[HSE06 hybrid DFT] Pb3Sn2S5 (C2/m, #12): E_f = -0.46 eV atom⁻¹
[r2SCAN meta-GGA] Mn2Au10AlIn (I4/mmm, #139): E_f = -0.19 eV atom⁻¹